Crystal  Case  Method  Remark  Result
a-InGaZnO4 (cooling rate 270 K/ps)  hydroxyl's O at interstitial H (charge +1)  LAK on r2SCAN geometries  such values missed their lab check; a learned potential made the glass; some sites include a lasting rearrangement of the glass  size of the quadrupole coupling C_Q of ¹⁷O (mean over 32 sites) 5.75 MHz; size of the quadrupole coupling C_Q of ¹⁷O (lowest of 32 sites) 3.05 MHz; size of the quadrupole coupling C_Q of ¹⁷O (highest of 32 sites) 7.21 MHz; scatter (1σ) of the size of the quadrupole coupling C_Q of ¹⁷O (over 32 sites) 0.95 MHz; size of the quadrupole coupling C_Q of ¹⁷O (mean over the 6 sites where it's bonded to 2 In and 1 Zn) 5.58 MHz; size of the quadrupole coupling C_Q of ¹⁷O (mean over the 4 sites where it's bonded to 1 In and 1 Ga) 6.29 MHz
amorphous SiO2 surface with 4.1 fluorine atoms per square nanometer  etch step (*O)SiF3 + CF2(g) → SiF3-CF2-*O (CF2 inserting into the Si-O back bond; once the site has reacted with 1 HF), at a site with one Si that starts bonded to F at 1.56, F at 1.57, F at 1.57 and O at 1.61 Å, whose 1.61 Å bond breaks, 1.45 nm² cell  r2SCAN+rVV10  one patch of a glass that a learned potential made; one site of one small amorphous model; the surface is metastable, as it has a lower form  change in the cell's outward dipole (at the transition state, from the surface before the step) -0.06 e Å; change in the cell's outward dipole (with the products adsorbed, from the surface before the step) -0.10 e Å